DFT results

When a full inhibitor layer of 1,2-ethanedithiol (bound by ethanedithiol + OH* → C2H5S2* + H2O) on a-Al2O3 (7.2 OH/nm²) (1.11 nm² cell, 2.7 molecules per nm²) is calculated with HSE06-D3(BJ)//r2SCAN+rVV10 (remark: r2SCAN+rVV10 missed its lab check on layers' densities and losses; one patch of a glass that a learned potential made; the full layer is unfavourable at 200 °C and 100 Pa; the slab has a lower form), the mean ΔEr per molecule is -0.35 eV and the re-adsorption reaction energy of the least strongly bound molecule is -0.12 eV. We ran r2SCAN+rVV10 on a full inhibitor layer of trichloro(propyl)silane (bound by Si(nPr)Cl3 → SiC3H7* + 3 Cl*) on clean (110) surface of molybdenum (1.54 nm² cell, 2.0 molecules per nm²) (remark: this method missed its lab check on layers' densities and losses; the first product reacted further) and found that its mean ΔEr per molecule is -5.55 eV and its re-adsorption reaction energy of the least strongly bound molecule is -5.02 eV. When a full inhibitor layer of benzenethiol (bound by PhSH + NH2* → C6H5S* + NH3) on amorphous Si3N4 with surface densities of 4.3 NH2 and 4.3 NH per nm² (1.16 nm² cell, 3.4 molecules per nm²) is calculated with HSE06-D3(BJ)//r2SCAN+rVV10 (remark: r2SCAN+rVV10 missed its lab check on layers' densities and losses; one patch of a glass that a learned potential made; the slab has a lower form; this layer may not form), the mean ΔEr per molecule is -0.47 eV and the re-adsorption reaction energy of the least strongly bound molecule is -0.22 eV. When a full inhibitor layer of aniline (bound by aniline → C6H6N* + H*, opening a bond of the surface) on amorphous SiO2 with 4.1 Si-CH3 per nm² (1.45 nm² cell, 2.8 molecules per nm²) is calculated with ωB97M-V//r2SCAN+rVV10 (remark: r2SCAN+rVV10 missed its lab check on layers' densities and losses; one patch of a glass that a learned potential made; sensitive to the site; the slab may have a lower form; this layer may not form), the mean ΔEr per molecule is -0.70 eV and the re-adsorption reaction energy of the least strongly bound molecule is -0.20 eV. When a full inhibitor layer of butylphosphonic acid (bound by BuPO3H2 + OH* → PC4H10O3* + H2O) on a-HfO2 (6.7 OH/nm²) (1.19 nm² cell, 3.3 molecules per nm²) is calculated with r2SCAN+rVV10 (remark: this method missed its lab check on layers' densities and losses; one patch of a glass that a learned potential made; sensitive to the site; some protons have moved), the mean ΔEr per molecule is -1.79 eV and the re-adsorption reaction energy of the least strongly bound molecule is -1.36 eV. When a full inhibitor layer of phenylphosphonic acid (bound by PhPO3H2 → PC6H6O3* + ½ H2) on bare Ru(0001) (1.57 nm² cell, 1.9 molecules per nm²) is calculated with RPBE//r2SCAN+rVV10 (remark: r2SCAN+rVV10 missed its lab check on layers' densities and losses), the mean ΔEr per molecule is -1.11 eV and the re-adsorption reaction energy of the least strongly bound molecule is -0.82 eV. We ran rev-vdW-DF2//r2SCAN+rVV10 on a full inhibitor layer of butanoic acid (bound by nPrCOOH → C4H7O* + O* + ½ H2) on clean (110) surface of tungsten (1.48 nm² cell, 4.0 molecules per nm²) (remark: r2SCAN+rVV10 missed its lab check on layers' densities and losses; the first product reacted further) and found that its mean ΔEr per molecule is -3.40 eV and its re-adsorption reaction energy of the least strongly bound molecule is -2.55 eV. When a full inhibitor layer of benzoic acid (bound by PhCOOH → C7H5O2* + ½ H2) on clean (111) surface of copper (1.48 nm² cell, 5.4 molecules per nm²) is calculated with rev-vdW-DF2//r2SCAN+rVV10 (remark: r2SCAN+rVV10 missed its lab check on layers' densities and losses), the mean ΔEr per molecule is -0.76 eV and the re-adsorption reaction energy of the least strongly bound molecule is -0.20 eV.